Calculated properties

| Crystal | Space group | Functional | Result |
|---|---|---|---|
| ordered NiGe$_{0.25}$Si$_{0.75}$ | P2$_1$/m | r2SCAN | density of states at the Fermi level 0.26 per eV per atom |
| Y2Pd3Ag2 | C2/m | r2SCAN | average Bader volume of Y 15.3 Å³; average Bader volume of Pd 21.3 Å³; average Bader volume of Ag 21.6 Å³ |
| Tl$_2$NpGeSe$_4$ | P2/m | r²SCAN+rVV10 | density of states effective mass for electrons 7.7 mₑ; conduction-band effective DOS at 300 K 5.3e+20 cm^-3; energy difference from the first conduction band to the next with the same spin 0.00 eV; m$_h$* 0.46 mₑ; hole DOS mass m$_{dh}$ 0.53 mₑ; VB effective density of states at 300 K 9.7e+18 cm^-3 |
| Fe$_2$Pt | I4$_1$/amd | r2SCAN | magnetization 1.85 T; spin polarization ratio at the Fermi level -60 % |